Calculations on the F_S–P_S center in 2H-moly disulfide (2H polytype, at the measured lattice, charge 0, atom: F with 3 Mo at 2.20 to 2.23 Å and 1 S at 2.80 Å, part of the defect) with r²SCAN ΔSCF (remark: such values missed their lab check, which had only other elements) yield a core-level F 1s binding-energy shift (relative to F on S's site at charge -1) of 2.06 eV, an initial-state part of the F 1s shift (relative to F on S's site at charge -1) of 1.96 eV and a final-state (screening) part of the F 1s shift (relative to F on S's site at charge -1) of 0.10 eV.
Calculations on the etch step (*O)Si(OH)3 + H2O(g) + H2O(g) → *OH + H2O(g) + Si(OH)4(g) (H2O breaking the last Si-O back bond, with a second H2O as the proton's relay; once the site has reacted with 2 H2O) on α-quartz SiO2 (10-10) slab, vicinal silanol coverage 7.6 nm⁻² (computational cell spanning 1.31 nm² in the surface plane) with RPBE//r²SCAN+rVV10 (remark: not checked against measurements; a better way to the gas may need less; other bonds change too) yield a desorption energy of both gaseous products of 0.40 eV.
Calculations on solid Fe(C9H11O)(C5H5) (C9H11O has SMILES CCCC([O-])=C1C=CC=C1) (molecular solid, SG P212121, 4 f.u./primitive cell) with rev-vdW-DF2 (remark: this method missed its lab check on differences between like compounds; probably too high, as the crystal has no thermal expansion or disorder) yield a sublimation entropy at 298 K and 1 bar of 223 J/(mol K).
With RPBE on r²SCAN+rVV10 geometries, we obtain for the short-circuited TiN(111)/wz-Al0.67Sc0.33N(0001)/TiN(111) heterostructure with each electrode terminated by its Ti plane (8 cation planes thick, ordered alloy with zigzag chains of the rarer cation, rock-salt TiN strained to fit the film, abrupt single-domain model, with Nb in place of the metal of the electrode's first plane at its top interface, at the top electrode) (remark: the same calculation in r2SCAN+rVV10 missed its lab check; the electrode is strained by up to 5.6%; includes any change in the interface's bonding) a change in the electron barrier on polarization switching (pointing away from the electrode minus toward it) of -0.87 eV.
Calculations on an ordered monolayer of the alkyne C10H18 (R-C≡CH → RCC* + ½ H2, R = octyl) on adsorbate-free Ag(111) surface (molecules packed at 4.63 per nm², 1 to a cell) with r²SCAN+rVV10 on rev-vdW-DF2 geometries (remark: this kind of calculation missed its lab check; such changes were mostly too negative) yield a change in work function on coating of -1.59 eV.
With r²SCAN+rVV10, we obtain for Ho-doped polar orthorhombic ZrO2 (Pca2₁) with Ho on 6.25% of cation sites and charge-compensating vacancies on 1.56% of O sites (zero stress, single Zr30Ho2O63 SQS, single domain, axis 1 ∥ long axis, axis 3 ∥ P (fluorite reference)) (remark: not checked against measurements) a piezoelectric constant e33 of -1.52 C/m², a piezoelectric constant e31 of -1.26 C/m², a piezoelectric constant e32 of -1.80 C/m², a piezoelectric constant e15 of -0.17 C/m² and a piezoelectric constant e24 of 0.71 C/m².
With r²SCAN+rVV10, we obtain for a loss peak (mostly the O-H stretch of hydrogen-bonded OH bonded to Hf and In) in the infrared difference spectrum (after less before, reacting groups only, field normal to the surface, 20 cm-1 line width) of the step O-H* + O-HfCl3* → (O)2HfCl2* + HCl (earlier: HfCl4 binds at O-H and loses Cl as HCl) on amorphous InGaZnO4 with 6.9 OH per nm² (1.2 nm² cell) (remark: such values missed their lab check in r2SCAN+rVV10; one small patch, and a learned potential made the glass; the product may have lower forms) a harmonic wavenumber of 3003 cm-1.
Calculations on Ga on As's site next to Ga on As's site in zinc-blende GaAs (F-43m) (charge -1, spin 1/2, about C1 symmetry, nucleus: Ga with 4 Ga at 2.37 to 2.53 Å, part of the defect, 3.59 Å from the atom with the most spin) with PBEsol on HSE06 geometries (remark: sensitive to the k-mesh) yield a net spin on the atom (in its Voronoi cell) of 0.021 electrons.